DFT results

La3GaO6 (space group #36) (temperature: 300, bands: hse06, doping: 19) was studied in Boltzmann transport at a constant relaxation time (r2SCAN's bands fitted to HSE06's, with spin-orbit coupling), where its Seebeck coefficient at 300 K and an electron concentration of 10¹⁹ cm⁻³ in the constant relaxation time approximation equals -225 uV/K, its conductivity effective mass m*c for 10¹⁹ cm⁻³ n-type doping at 300 K equals 0.59 m_e, its Fermi surface complexity factor at an electron concentration of 10¹⁹ cm⁻³ and 300 K equals 0.9, its (S²σ)_max for electron doping (CRTA, τ = 10 fs, T = 300 K) equals 2.9 μW/(cm K²), its doping-optimised n-type power factor along the most favourable axis at 300 K for a 10 fs scattering time equals 3.5 μW/(cm K²) and its best-to-worst-axis S²σ ratio at 300 K, at the electron concentration that maximises the best-axis S²σ equals 1.6.
BiSb3Te6 (space group #160) (temperature: 300, bands: hse06, doping: 19) was studied in Boltzmann transport at a constant relaxation time (r2SCAN's bands fitted to HSE06's, with spin-orbit coupling), where its Seebeck coefficient at 300 K and an electron concentration of 10¹⁹ cm⁻³ in the constant relaxation time approximation equals -186 uV/K, its conductivity effective mass m*c for 10¹⁹ cm⁻³ n-type doping at 300 K equals 0.23 m_e, its Fermi surface complexity factor at an electron concentration of 10¹⁹ cm⁻³ and 300 K equals 2.4, its (S²σ)_max for electron doping (CRTA, τ = 10 fs, T = 300 K) equals 4.6 μW/(cm K²), its doping-optimised n-type power factor along the most favourable axis at 300 K for a 10 fs scattering time equals 6.5 μW/(cm K²) and its best-to-worst-axis S²σ ratio at 300 K, at the electron concentration that maximises the best-axis S²σ equals 7.1.